wurtzite AlN, cobalt interstitial, q = -1 by r²SCAN -> on-site force constant of Co (softest direction) 17.1 eV/Å², on-site force constant of Co (intermediate direction) 18.8 eV/Å², on-site force constant of Co (stiffest direction) 18.8 eV/Å²